First-principles data

LAK on r²SCAN geometries run on amorphous InGaZnO_x (In/Ga/Zn molar ratio 5/1/6), O atom (bonded to 2 In and 2 Zn; 3.11 Å from the defect) at an O vacancy (charge 0; the missing O was bonded to 2 In and 2 Zn; nearest metals In at 1.8 Å, In at 1.9 Å, Zn at 2.0 Å, Zn at 2.6 Å and Ga at 3.7 Å) (remark: such values missed their lab check; a learned potential made the glass) finished: quadrupole coupling C_Q of ¹⁷O = 2.04 MHz
r2SCAN run on a-In-Zn-O (cation ratio In:Zn = 5:1), O atom (bonded to 3 In and 1 Zn; 3.01 Å from the defect) at an O vacancy holding one H (charge -1; as H on metal; the missing O was bonded to 4 In; nearest metals In at 1.7 Å, In at 2.4 Å, In at 2.4 Å, In at 2.8 Å and Zn at 3.4 Å) (remark: such values missed their lab check; a learned potential made the glass; metals trap two of the electrons, and in HSE06 such forms are almost never as stable as charge +1) finished: quadrupole coupling C_Q of ¹⁷O = 2.53 MHz, field-gradient asymmetry η = 0.27
r2SCAN run on a-In-Ga-O (cation ratio In:Ga = 1:2), O atom (bonded to 1 In and 2 Ga; 3.69 Å from the defect) at an O vacancy holding one H (charge -1; as H on metal; the missing O was bonded to 1 In and 3 Ga; nearest metals Ga at 1.4 Å, Ga at 2.0 Å, Ga at 2.3 Å, In at 3.1 Å and Ga at 3.3 Å) (remark: such values missed their lab check; a learned potential made the glass; metals trap two of the electrons, and in HSE06 such forms are almost never as stable as charge +1) finished: quadrupole coupling C_Q of ¹⁷O = 5.03 MHz, field-gradient asymmetry η = 0.70
r²SCAN with semicore states run on a-In-Zn-O (cation ratio In:Zn = 2:1), O atom (bonded to 2 In and 2 Zn at 1.94 to 2.40 Å), quenched structure 5, no defects (remark: such values missed their lab check; a learned potential made the glass) finished: quadrupole coupling C_Q of ¹⁷O = -2.59 MHz
LAK on r²SCAN geometries run on a-Ga-Zn-O (cation ratio Ga:Zn = 1:2), O atom (bonded to 2 Ga and 1 Zn; 2.74 Å from the defect) at an O vacancy (charge +2; the missing O was bonded to 1 Ga and 2 Zn; nearest metals Zn at 1.7 Å, Ga at 2.6 Å, Zn at 3.1 Å, Zn at 3.2 Å and Ga at 3.3 Å) (remark: such values missed their lab check; a learned potential made the glass) finished: quadrupole coupling C_Q of ¹⁷O = 2.87 MHz
r2SCAN run on a-In-Ga-O (cation ratio In:Ga = 1:1), O atom (bonded to 3 In; 3.23 Å from the defect) at an O vacancy holding one H (charge -1; as H on metal; the missing O was bonded to 3 In and 1 Ga; nearest metals Ga at 1.9 Å, In at 2.4 Å, In at 2.6 Å, In at 2.7 Å and In at 3.1 Å) (remark: such values missed their lab check; a learned potential made the glass; it may ionize in a larger cell; metals trap two of the electrons, and in HSE06 such forms are almost never as stable as charge +1; includes a lasting rearrangement of the glass) finished: quadrupole coupling C_Q of ¹⁷O = 4.75 MHz, field-gradient asymmetry η = 0.81
HSE06 on r²SCAN geometries run on amorphous In-Zn oxide (In:Zn = 1:3), O atom (bonded to 2 In and 2 Zn; 3.73 Å from the defect) at interstitial H (charge -1; as H on metal; nearest metals Zn at 1.6 Å, Zn at 2.4 Å, Zn at 2.4 Å, Zn at 2.7 Å and Zn at 3.2 Å) (remark: such values missed their lab check; a learned potential made the glass; usually not the lowest form at this charge; includes a lasting rearrangement of the glass) finished: quadrupole coupling C_Q of ¹⁷O = -2.53 MHz
r2SCAN run on a-In-Ga-O (cation ratio In:Ga = 1:5), O atom (of a hydroxyl; neighbours Ga at 1.95 Å (which has 4 O), Ga at 2.24 Å (5 O), In at 2.24 Å (6 O); H at 0.995 Å; 0.99 Å from the defect) at interstitial H (charge +1; as a hydroxyl; nearest metals Ga at 2.4 Å, Ga at 2.5 Å, Ga at 2.6 Å, In at 2.8 Å and Ga at 2.8 Å) (remark: such values missed their lab check; a learned potential made the glass) finished: quadrupole coupling C_Q of ¹⁷O = -4.02 MHz, field-gradient asymmetry η = 0.54
LAK on r²SCAN geometries run on a-In-Zn-O (cation ratio In:Zn = 1:5), O atom (bonded to 3 Zn; 3.07 Å from the defect) at interstitial H (charge +1; as a hydroxyl; nearest metals Zn at 2.4 Å, Zn at 2.4 Å, Zn at 2.5 Å, In at 2.7 Å and Zn at 2.7 Å) (remark: such values missed their lab check; a learned potential made the glass) finished: quadrupole coupling C_Q of ¹⁷O = 2.49 MHz
r²SCAN with semicore states run on amorphous In-Ga-Zn oxide (In:Ga:Zn = 1:2:1), O atom (bonded to 3 Ga at 1.84 to 1.98 Å), defect-free, quenched sample 5 (remark: such values missed their lab check; a learned potential made the glass) finished: quadrupole coupling C_Q of ¹⁷O = 5.66 MHz
r2SCAN run on amorphous InGaZnO_x (In/Ga/Zn molar ratio 3/1/1), O atom (bonded to 3 In; 3.83 Å from the defect) at an O vacancy (charge 0; the missing O was bonded to 4 In; nearest metals In at 1.8 Å, In at 1.9 Å, In at 2.3 Å, In at 2.8 Å and Zn at 3.8 Å) (remark: such values missed their lab check; a learned potential made the glass; the structure isn't a minimum in HSE06; includes a lasting rearrangement of the glass) finished: quadrupole coupling C_Q of ¹⁷O = 5.17 MHz, field-gradient asymmetry η = 0.59
LAK on r²SCAN geometries run on amorphous In-Ga-Zn oxide (In:Ga:Zn = 5:1:3), O atom (bonded to 2 In and 2 Zn at 2.03 to 2.32 Å), defect-free, quenched sample 5 (remark: such values missed their lab check; a learned potential made the glass) finished: quadrupole coupling C_Q of ¹⁷O = 4.15 MHz
HSE06 on r²SCAN geometries run on amorphous InGaZnO_x (In/Ga/Zn molar ratio 2/3/1), O atom (bonded to 1 Ga and 3 Zn; 3.12 Å from the defect) at an O vacancy holding one H (charge +1; as H on metal; the missing O was bonded to 2 Ga and 1 Zn; nearest metals Ga at 1.7 Å, Ga at 1.7 Å, Zn at 2.6 Å, Ga at 3.5 Å and Zn at 3.5 Å) (remark: such values missed their lab check; a learned potential made the glass; includes a lasting rearrangement of the glass) finished: quadrupole coupling C_Q of ¹⁷O = 2.76 MHz
HSE06 on r²SCAN geometries run on a-Ga-Zn-O (cation ratio Ga:Zn = 5:1), O atom (bonded to 2 Ga and 1 Zn; 3.58 Å from the defect) at an O vacancy (charge 0; the missing O was bonded to 3 Ga; nearest metals Ga at 1.5 Å, Ga at 1.7 Å, Ga at 2.4 Å, Ga at 3.1 Å and Ga at 3.4 Å) (remark: such values missed their lab check; a learned potential made the glass) finished: quadrupole coupling C_Q of ¹⁷O = 5.40 MHz
LAK on r²SCAN geometries run on amorphous InGaZnO_x (In/Ga/Zn molar ratio 1/4/1), O atom (bonded to 1 In, 1 Ga and 1 Zn at 1.91 to 2.44 Å), quenched structure 3, no defects (remark: such values missed their lab check; a learned potential made the glass) finished: quadrupole coupling C_Q of ¹⁷O = 4.92 MHz
r2SCAN run on amorphous In2O3, O atom (bonded to 4 In; 3.34 Å from the defect) at interstitial H (charge -1; as a hydroxyl; nearest metals In at 2.6 Å, In at 2.7 Å, In at 2.7 Å, In at 2.9 Å and In at 2.9 Å) (remark: such values missed their lab check; a learned potential made the glass; metals trap two of the electrons, and in HSE06 such forms are almost never as stable as charge +1; includes a lasting rearrangement of the glass) finished: quadrupole coupling C_Q of ¹⁷O = 2.18 MHz, field-gradient asymmetry η = 0.25
r²SCAN with semicore states run on a-In-Ga-O (cation ratio In:Ga = 2:1), O atom (bonded to 4 In at 2.12 to 2.38 Å), quenched structure 3, no defects (remark: such values missed their lab check; a learned potential made the glass) finished: quadrupole coupling C_Q of ¹⁷O = 2.02 MHz
LAK on r²SCAN geometries run on a-In-Zn-O (cation ratio In:Zn = 1:2), O atom (neighbours Zn at 1.97 Å (which has 4 O), Zn at 1.98 Å (4 O), Zn at 1.99 Å (5 O), In at 2.20 Å (5 O); 2.56 Å from the defect) at interstitial H (charge -1; as H on metal; nearest metals Zn at 1.8 Å, In at 1.9 Å, In at 2.3 Å, Zn at 2.8 Å and Zn at 3.2 Å) (remark: such values missed their lab check; a learned potential made the glass; usually not the lowest form at this charge; includes a lasting rearrangement of the glass) finished: quadrupole coupling C_Q of ¹⁷O = -1.84 MHz, field-gradient asymmetry η = 0.80
LAK on r²SCAN geometries run on amorphous In-Ga-Zn oxide (In:Ga:Zn = 1:1:2), O atom (bonded to 1 In, 1 Ga and 2 Zn; 3.34 Å from the defect) at an O vacancy with one H 4.8 Å away (charge -1; as H on metal; the missing O was bonded to 1 In and 2 Zn; the metals nearest to the vacant site are In at 1.4 Å, Zn at 2.0 Å, Zn at 2.5 Å, Zn at 3.1 Å and Zn at 3.3 Å) (remark: such values missed their lab check; a learned potential made the glass; metals trap two of the electrons, and in HSE06 such forms are almost never as stable as charge +1) finished: quadrupole coupling C_Q of ¹⁷O = -3.46 MHz
LAK on r²SCAN geometries run on a-Ga-Zn-O (cation ratio Ga:Zn = 2:1), O atom (bonded to 3 Ga; 3.14 Å from the defect) at interstitial H (charge +1; as a hydroxyl; nearest metals Ga at 2.5 Å, Zn at 2.6 Å, Ga at 3.2 Å, Zn at 3.3 Å and Ga at 3.3 Å) (remark: such values missed their lab check; a learned potential made the glass; includes a lasting rearrangement of the glass) finished: quadrupole coupling C_Q of ¹⁷O = 5.55 MHz
r2SCAN run on a-In-Ga-O (cation ratio In:Ga = 3:1), O atom (bonded to 4 In; 3.64 Å from the defect) at an O vacancy with one H 2.3 Å away (charge -1; as H on metal; the missing O was bonded to 4 In; the metals nearest to the vacant site are Ga at 1.6 Å, In at 2.2 Å, In at 2.3 Å, In at 2.6 Å and In at 3.7 Å) (remark: such values missed their lab check; a learned potential made the glass; it may ionize in a larger cell; metals trap two of the electrons, and in HSE06 such forms are almost never as stable as charge +1) finished: quadrupole coupling C_Q of ¹⁷O = 2.75 MHz, field-gradient asymmetry η = 0.83
HSE06 on r²SCAN geometries run on a-Ga-Zn-O (cation ratio Ga:Zn = 1:5), O atom (bonded to 1 Ga and 2 Zn; 3.92 Å from the defect) at interstitial H (charge +1; as a hydroxyl; nearest metals Zn at 2.3 Å, Zn at 2.3 Å, Zn at 2.5 Å, Zn at 2.6 Å and Zn at 2.6 Å) (remark: such values missed their lab check; a learned potential made the glass) finished: quadrupole coupling C_Q of ¹⁷O = 3.48 MHz
HSE06 on r²SCAN geometries run on amorphous InGaZnO_x (In/Ga/Zn molar ratio 3/2/1), O atom (bonded to 1 In and 2 Ga; 3.45 Å from the defect) at interstitial H (charge +1; as a hydroxyl; nearest metals Ga at 2.5 Å, In at 2.6 Å, In at 2.8 Å, In at 3.1 Å and In at 3.3 Å) (remark: such values missed their lab check; a learned potential made the glass) finished: quadrupole coupling C_Q of ¹⁷O = -4.64 MHz
r²SCAN with semicore states run on amorphous In-Ga-Zn oxide (In:Ga:Zn = 1:3:2), O atom (bonded to 1 In and 2 Ga at 1.83 to 2.22 Å), defect-free, quenched sample 8 (remark: such values missed their lab check; a learned potential made the glass) finished: quadrupole coupling C_Q of ¹⁷O = 4.64 MHz